We ran RPBE on BeCdSSe (P3m1) and found that its m_h* (harmonic average over directions) is 0.378 m_0, its G_VRH is 22.78 GPa, its Young's modulus (Voigt–Reuss–Hill average) is 60.24 GPa, its elastic constant C11 is 74.76 GPa and its elastic constant C12 is 39.43 GPa.
We ran r2SCAN+D3(BJ) on YScAlN3 (P3m1) and found that its m_h* (harmonic average over directions) is 0.435 m_0, its G_VRH is 127.0 GPa, its Young's modulus (Voigt–Reuss–Hill average) is 317.0 GPa, its elastic constant C11 is 383.5 GPa and its elastic constant C12 is 138.7 GPa.
We ran PBE on CuAu-ordered Ga2PAs (under biaxial strain of +1.6% in the (001) plane) and found that its m_h* (harmonic average over directions) is 0.099 m_0, its E_strained − E_unstrained is 3.885 meV per atom and its ⟨σ_∥⟩ (tension positive) is 1.817 GPa.
When InScN2 (C2/m) (under biaxial strain of -2.25% in the (001) plane) is calculated with PBEsol, the m_h* (harmonic average over directions) is 0.518 m_0, the E_strained − E_unstrained is 14.97 meV per atom and the ⟨σ_∥⟩ (tension positive) is -9.349 GPa.
When Ti2SrSnO6 (P4/mmm) is calculated with LDA+U (remark: doubtful), the m_h* (harmonic average over directions) is 0.777 m_0.
When Al2Ga6TeSe7 (P3m1) (under biaxial strain of +1% in the (10-10) plane) is calculated with r²SCAN, the m_h* (harmonic average over directions) is 0.280 m_0.
When ZrHf3O8 (P-4m2) is calculated with TPSS (remark: doubtful), the m_h* (harmonic average over directions) is 1.237 m_0.
When ZnCdS2 (P63mc) (under biaxial strain of -2% in the (10-10) plane) is calculated with LDA, the m_h* (harmonic average over directions) is 0.391 m_0, the E_strained − E_unstrained is 5.904 meV per atom and the ⟨σ_∥⟩ (tension positive) is -2.219 GPa.
When a nanosheet of indium(III) iodide is calculated with PBEsol, the m_h* (harmonic average over directions) is 0.582 m_0.
When tin dioxide (P3221) is calculated with WC (remark: doubtful), the m_h* (harmonic average over directions) is 3.873 m_0.
We ran PBEsol on GaIn3S6 (R3) (under biaxial strain of -3% in the (0001) plane) and found that its m_h* (harmonic average over directions) is 0.560 m_0, its E_strained − E_unstrained is 20.91 meV per atom and its ⟨σ_∥⟩ (tension positive) is -5.290 GPa.
When Al6ZnSiN8 (Pm) is calculated with PBE, the m_h* (harmonic average over directions) is 1.230 m_0, the G_VRH is 117.7 GPa and the Young's modulus (Voigt–Reuss–Hill average) is 293.0 GPa.
When Pb6Se5Te (P3m1) is calculated with PBE, the m_h* (harmonic average over directions) is 0.345 m_0, the elastic constant C11 is 42.99 GPa, the elastic constant C12 is 43.98 GPa, the elastic constant C13 is 11.76 GPa and the elastic constant C33 is 93.29 GPa.
When 2H-aluminum nitride (uniaxially strained by -1% along [0001]) is calculated with PBE+D2, the m_h* (harmonic average over directions) is 0.665 m_0, the E_strained − E_unstrained is 1.142 meV per atom and the longitudinal stress in uniaxial tension (+) or compression (−) is -3.378 GPa.
When InAl3N4 (Pm-3m) (under an applied pressure of 3 GPa) is calculated with LDA (remark: doubtful), the m_h* (harmonic average over directions) is 0.405 m_0.
When Mg2GeSnO6 (Cc) is calculated with r2SCAN+D3(BJ), the m_h* (harmonic average over directions) is 4.409 m_0.